Simulation summary

GaInSSe, 2D slab, bilayer, parallel stacking, Se above a hollow site
functional: RPBE+D3
remark: doubtful
ionisation energy: 6.24 eV